{"formula": "PtHgZn", "sg": "Pmmm", "xc": "r2SCAN+rVV10", "V/N [Å3/atom]": 19.4}
{"formula": "InZn2HgCu3SiTe8", "sg": "P-4", "case": "temperature: 300", "xc": "Boltzmann equation in PET-MAD, on a structure that the potential relaxed and DFT didn't", "average κ_L at room temperature (MLIP, BTE) [W m⁻¹ K⁻¹]": 3.04, "lattice contribution to the thermal conductivity at room temperature, maximum over all directions (Boltzmann transport, machine-learnt potential) [W m⁻¹ K⁻¹]": 3.22, "phonon thermal conductivity κ_ph in the direction where it is lowest, from the Boltzmann equation with an ML potential at room temperature [W m⁻¹ K⁻¹]": 2.67, "κ_L,max/κ_L,min at room temperature (MLIP, BTE)": 1.21, "average isotopically pure lattice thermal conductivity at room temperature (BTE, machine-learning potential) [W m⁻¹ K⁻¹]": 3.08, "mean frequency-normalised phonon linewidth at room temperature from MLIP-based Boltzmann transport [%]": 1.62}
{"formula": "platinum disulphide", "sg": "R-3m", "xc": "HSE06, on the structure from r2SCAN+D4", "HSE06 electronic dielectric constant": 10.20}
{"formula": "Nb2Ti", "sg": "P-3m1", "case": "spin-orbit: if heavy", "xc": "isotropic Eliashberg theory in r2SCAN", "T_c from the isotropic Eliashberg equations using r2SCAN with any SOC correction applied [K]": 18.2}
{"formula": "Be2B2O5", "sg": "Cmc21", "xc": "DFT (r2SCAN)", "formation energy [eV atom⁻¹]": -2.70}
{"formula": "V2Se", "sg": "P4/nmm", "xc": "r2SCAN+rVV10", "bandwidth of hyperbolic dispersion [eV]": 0.00, "chroma": 1, "lightness index L*": 74, "a*": -1, "b* (yellowness/blueness)": -1, "minimum plasma energy over polarizations [eV]": 0.58}
{"formula": "Ga3Cu6Co(001)", "sg": "P4/mmm", "xc": "DFT (r2SCAN)", "E_surf [J/m2]": 1.55}
{"formula": "discandium trisulfide", "sg": "Fddd", "xc": "r2SCAN+rVV10", "formation energy [eV atom⁻¹]": -2.21, "experimental value": "formation enthalpy = -1171.5 kJ/mol (298 K)"}
{"formula": "SrLiO(110)", "sg": "P4/nmm", "xc": "DFT (r2SCAN)", "E_surf [J/m2]": 0.47}
{"formula": "niobium(IV) fluoride", "sg": "I4/mmm", "xc": "r2SCAN+rVV10", "remark": "without scattering by spins", "lattice thermal conductivity along the a axis at room temperature from the Boltzmann transport equation with r2SCAN [W m⁻¹ K⁻¹]": 5.64, "component of the lattice thermal conductivity tensor along b at room temperature (DFT-r2SCAN, BTE) [W m⁻¹ K⁻¹]": 5.64, "lattice thermal conductivity along [001] at room temperature obtained by solving the BTE with r2SCAN force constants [W m⁻¹ K⁻¹]": 1.79, "Tr(κ_L)/3 of the isotopically pure material at room temperature (BTE, r2SCAN functional) [W m⁻¹ K⁻¹]": 4.36, "vdW-corrected r2SCAN phonon thermal conductivity κ_ph in the direction of best heat conduction at room temperature [W m⁻¹ K⁻¹]": 5.6}
{"formula": "wurtzite-stannite copper cadmium germanium sulfide", "xc": "DD-r2SCANH with spin-orbit coupling", "DD-r²SCANH direct–fundamental gap difference E_g,dir − E_g [eV]": 0.00}
{"formula": "SnNb", "sg": "P6/mmm", "case": "spin-orbit: if heavy", "xc": "the Boltzmann equation for a metal (on r2SCAN's electron-phonon coupling, with PBEsol's spin-orbit correction)", "ρ_ph(300 K) from r2SCAN with any SOC correction [μΩ cm]": 46.97, "phonon-limited resistivity along the most conductive direction at room temperature [μΩ cm]": 35.15, "resistivity anisotropy ρ_max/ρ_min": 4.08, "electron λ_mfp (300 K, r2SCAN, any SOC correction applied) [nm]": 4.6, "r2SCAN Drude scattering time τ of electrons at room temperature, including any SOC correction [fs]": 10.1}
{"formula": "Ca2O2F2", "sg": "P63/mmc", "xc": "r2SCAN+rVV10", "formation energy [eV atom⁻¹]": -3.17}
{"formula": "ordered chalcopyrite zinc tin diphosphide", "case": "start: r²SCAN", "xc": "G0W0 from r2SCAN", "difference between the direct and fundamental band gaps (G0W0 from r2SCAN) [eV]": 0.00}
{"formula": "Be6SiO8", "sg": "Pnma", "xc": "DFT (r2SCAN)", "highest principal lattice thermal conductivity (LTC) at room temperature from an r2SCAN phonon BTE calculation [W m⁻¹ K⁻¹]": 106.99}
{"formula": "BiIn2Te4", "sg": "I4/m", "xc": "r2SCAN+rVV10", "highest magnetic moment on any atom [μB]": 0.43, "J_s [T]": 0.00, "magnetic energy difference ΔE = E_other − E_FM (lowest-energy other order) [meV per magnetic atom]": -5}